GAM gives PtNi3 (Cmmm) an average DOS within approximately ±0.4 eV of the Fermi level of 1.424 states/eV per atom, a DOS spin polarization near EF of -75.61 % and a largest atomic spin magnetic moment of 0.788 Bohr magnetons.

PBEsol predicts that the (100) surface of NbWMo2 (Immm) (7.9 Å film) has a computed bandgap of 0.0 eV.

r2SCAN+rVV10 predicts that Ba2NiN2 (I4/mmm) has a largest atomic spin magnetic moment of 1.078 Bohr magnetons.

r2SCAN+D3(BJ)-ATM gives Ga substituting for Ge in Zn2GeO4 (R-3) (1 in 6) a ΔE_sub of 2.0 eV.

MACE-MPA-0 (machine-learned potential) gives V2Co2Au (P4/mbm) a lowest optical phonon frequency at Γ (imaginary shown as negative) of 67.27 cm^-1.

LDA predicts that the (100) Sn2PbS2Se surface (Cmc2_1) (thickness t = 11.3 Å) has an E_vac − E_VBM of 4.7 eV.

SevenNet-0 (machine-learned potential) predicts that the Cu_Ru defect in Sn4ZnRu (I4/mcm) (1/4 substitution) has a ΔE_sub of 1.1 eV.

HSE06 gives BiInRb2Br6 (R3) a density of 3.909 g/cm^3, a mean nearest-neighbour (NN) spacing of 3.030 Å, an a-axis lattice constant of 8.273 Å, a unit-cell edge length c of 20.95 Å and an average nearest-neighbor distance for bromine atoms of 2.875 Å.

DSH gives lanthanum yttrium oxide (Imma) a computed widest band gap in the vicinity of the Fermi level of 6.195 eV and a computed energy gap between occupied and unoccupied states of 6.195 eV.

PBEsol predicts that the Cd_Ag defect (site 13 of 17) in Cu3Ag17 (P1) (1/34 substitution) has a ΔE_sub of -0.2 eV.

r2SCAN+rVV10 predicts that the (11-20) surface of KTe (P63/mmc) (13.9 Å film) has an E_vac − E_VBM of 4.0 eV.

r²SCAN predicts that the (100) ordered InAs0.2Sb0.8 surface (I-4) (thickness t = 5.1 Å) has a computed min. direct gap of 0.638 eV.

rVV10 predicts that a 2D sheet of Pt3VS2Se6 (Pm) (layer number N = 1) has an E_vac − E_VBM of 5.2 eV.

mBEEF gives LuSc5IrO12 (P1) (remark: doubtful: it includes the strain energy of another functional's geometry) an energy of mixing ΔE_mix (reference states: Sc6IrO12 and Lu6IrO12, both in space group R-3) of 2.394 meV per atom.

PBEsol+DMFT gives the Ga_Pt defect in Ni4PtFe3 (I4/mmm) (1/4 substitution) a largest local d moment surviving at long times in the paramagnet of 2.400 Bohr magnetons and a largest instantaneous d-electron local moment of 2.678 Bohr magnetons.

optB88-vdW gives the (110) surface of LaYGa2 (P4/mmm) (5.1 Å film) an average DOS within approximately ±0.2 eV of the Fermi level of 0.892 states/eV per atom.

HSE06 gives Ge substituting for Al (7-fold site) in Mg3Ag2Al7 (R-3m) (1 in 28) a ΔE_sub of 0.2 eV.

PET-MAD-S 1.6 (machine-learned potential) predicts that the Pt_i× defect in Pt2Zr2Sr (I4/mmm) (pure-element reservoirs, 25-atom supercell) has a formation enthalpy of -0.7 eV.

PBEsol predicts that the N_i× defect in InMg8 (I4/mmm) (supercell size: 27 atoms) has an average DOS within approximately ±0.4 eV of the Fermi level of 0.412 states/eV per atom.

PBEsol predicts that ZrPtZn2 (F-43m) has a formation enthalpy of -0.6 eV/atom.

AM05 gives the Ag_Pd defect in Pd2Pt5Mg (C2/m) (1/8 substitution) (remark: doubtful: it includes the strain energy of another functional's geometry) a ΔE_sub of 0.2 eV.

LDA gives NiCoY2B2N2 (P-4m2) an average DOS within approximately ±0.4 eV of the Fermi level of 0.322 states/eV per atom.

PBEsol predicts that a neutral Ca vacancy (site 1 of 2) in Ca2PtSi (R3m) (28-atom cell) has an average DOS within approximately ±0.4 eV of the Fermi level of 0.670 states/eV per atom.

r²SCAN predicts that the Si_Al defect (next to 3 Sb and 1 Se) in Al5Sb3Se3 (Pmm2) (1/20 substitution) has an a-axis lattice constant of 4.195 Å, a cell length b of 12.44 Å, a unit-cell edge length c of 5.976 Å, an average distance from the impurity site to the 4 nearest atoms of 2.542 Å and a ΔV/V (per-atom volumes) of -0.237 %.

HSE06 gives the Ti_Co defect in L12 Pt3Co (11.1% Ti-doped) an average DOS within approximately ±0.4 eV of the Fermi level of 0.558 states/eV per atom, a DOS spin polarization near EF of 1.74 %, a total magnetic moment per cell of 26.5 Bohr magnetons and a largest atomic spin magnetic moment of 2.525 Bohr magnetons.

LDA gives the (100) PtCoZr4 surface (I422) (thickness t = 13.0 Å) (remark: doubtful: it includes the strain energy of another functional's geometry) a specific surface energy of 2.3 J m-2.

rVV10 gives a 2D sheet of ZrIn2Se3 (P2_1/m) (layer number N = 1) an E_vac − E_VBM of 4.3 eV.

PBEsol gives the (110) GaCoFeCr surface (F-43m) (thickness t = 6.0 Å) (remark: doubtful) a mean nearest-neighbour (NN) spacing of 2.349 Å, a height difference between the highest and lowest nuclei in the film of 4.564 Å and a minimum interatomic distance of 2.299 Å.

r²SCAN predicts that GaNiTa (P-6m2) has an a-axis lattice constant of 4.129 Å, a unit-cell edge length c of 2.869 Å, a density of 12.12 g/cm^3, a mean nearest-neighbour (NN) spacing of 2.517 Å and a minimum interatomic distance of 2.384 Å.

PBEsol predicts that Zn4Pt2Ba (P4_2/mnm) has an average DOS within approximately ±0.4 eV of the Fermi level of 0.293 states/eV per atom, a Hill shear modulus of 31.21 GPa, an E_Hill of 84.59 GPa, an elastic tensor component C11 of 118.5 GPa, an elastic tensor component C12 of 77.54 GPa and an elastic tensor component C13 of 86.58 GPa.

r²SCAN gives the (100) Ag4Sr surface (I4/mmm) (thickness t = 6.4 Å) a WF of 3.5 eV.

SevenNet-0 (machine-learned potential) gives the Ag_In defect in NaCl-type indium monotelluride (1/16 substitution) a ΔE_sub of 0.4 eV.